Calculations on C diffusing interstitially in Ni2Si [Pnma] with r2SCAN+rVV10 on rescaled r2SCAN geometries (remark: not checked against measurements) yield an E_m in the (100) plane (w/o ZPE) of 1.35 eV and an E_m in the (100) plane (incl. r2SCAN ZPE) of 1.30 eV.
With r2SCAN+rVV10 on rescaled r2SCAN geometries, we obtain for C migration by the interstitial mechanism in IrSi [Pnma] (remark: not checked against measurements) an E_m in the (100) plane (w/o ZPE) of 1.60 eV and an E_m in the (100) plane (incl. r2SCAN ZPE) of 1.58 eV.